Calculated properties

Formula & System & Functional & Remark & Result \\
\hline
amorphous In-Zn mixed oxide with a molar In-to-Zn ratio of 1:2 & Zn atom (bonded to 4 O; 3.38 Å from the defect) at an O vacancy holding one H (charge +1; as H on metal; the missing O was bonded to 4 Zn; nearest metals Zn at 1.8 Å, Zn at 1.8 Å, Zn at 2.0 Å, Zn at 2.4 Å and Zn at 3.1 Å) & DFT-r2SCAN & not checked against measurements; a learned potential made the glass; without the cell's charged background, about 0.2 eV higher per unit of positive charge; with the core hole its sign may differ & initial-state Zn 1s binding-energy shift (relative to its element's mean in the defect-free film) -0.23 eV; initial-state Zn 1s binding-energy shift (relative to the same atom without the defect) 0.04 eV \\
aluminum nitride & pair made of a Be-on-Al substitution and a Mg-on-Al substitution, charge -1, spin 1/2, about Cs symmetry, nucleus: Al with 4 N at 1.87 to 1.90 Å, 1.9 Å from the atom with the most spin, mean of 2 alike & DD-PBE0 on HSE06 geometries & the isotropic part lacks core polarization & isotropic ²⁷Al hyperfine coupling a -25.6 MHz; axial ²⁷Al hyperfine coupling b (A∥ = a + 2b) 0.81 MHz \\
amorphous In-Ga-Zn oxide (In:Ga:Zn = 3:1:2) & O atom (bonded to 1 Ga and 3 Zn; 3.12 Å from the defect) at an O vacancy with one H 2.8 Å away (charge -1; as H on metal; the missing O was bonded to 1 In, 1 Ga and 2 Zn; the metals nearest to the vacant site are Ga at 1.5 Å, In at 1.8 Å, Zn at 2.7 Å, Zn at 2.9 Å and Zn at 3.0 Å) & LAK on r2SCAN geometries & such values missed their lab check; a learned potential made the glass; it may ionize in a larger cell; metals trap two of the electrons, and in HSE06 such forms are almost never as stable as charge +1 & quadrupole coupling C_Q of ¹⁷O -2.93 MHz \\
gaseous Zn(allyl) & name: (allyl)zinc & binary-encounter-Bethe (BEB) theory on Hartree-Fock orbitals with an ωB97M-V threshold & this method missed its lab check & peak total electron-impact ionization cross section 11.0 Å² \\